Ba2V3O9 (P21, #4), tungsten substitutional on vanadium (W_V) (site 2 of 3), 1/6 substitution by HSE06 → total spin moment ms of the cell 3 μ_B
cubic NbC, manganese substitutional on niobium (Mn_Nb), 1/16 substitution by r2SCAN (remark: doubtful) → total spin moment ms of the cell 2.264 μ_B
Cu2MnGeSe4 (Pmn21, #31), neutral fluorine interstitial (F_i), 32 atoms/cell by r2SCAN → total spin moment ms of the cell 19 μ_B, highest spin magnetic moment among all atomic sites 4.380 μ_B
wolframite-type ScTaO4 (P2/c, #13), silver substitutional on scandium (Ag_Sc), 1/4 substitution by PBEsol → total spin moment ms of the cell 1.996 μ_B, highest spin magnetic moment among all atomic sites 0.750 μ_B